DFT results

Calculations on a surface Rh atom (bonded to 9 Rh, and to Cl of the adsorbate; 0.1 Å above the adsorbate-free surface's top heavy atom; one of 2 alike) beside intact adsorbed SiMeCl3 on clean Rh(111) (1.01 nm⁻² coverage) with PBEsol ΔSCF on r2SCAN+rVV10 geometries (remark: its lab check passed, but had no case like this; at best metastable, as a reacted form is lower) yield a Rh 3d5/2 core-level binding energy (CLBE, Fermi-level reference, aligned to one measured peak) of 306.84 eV and a ΔBE(Rh 3d5/2) vs. the substrate peak of -0.38 eV.